{"formula": "Ti3Ru6AlSi2", "sg": "Immm", "case": "neutral Ti vacancy, Ti-rich", "xc": "r²SCAN", "formation energy [eV]": 4.4}
{"formula": "Ba3GaN3", "sg": "Cmcm", "case": "neutral N vacancy, N-rich", "xc": "r²SCAN", "formation energy [eV]": 0.9}
{"formula": "Zr3GeO8", "sg": "Fmm2", "case": "neutral O vacancy, O-rich", "xc": "r²SCAN", "formation energy [eV]": 5.4}
{"formula": "Zn4GaAl5Se12", "sg": "P1", "case": "neutral Zn vacancy, Zn-rich", "xc": "r2SCAN+rVV10", "formation energy [eV]": 2.9}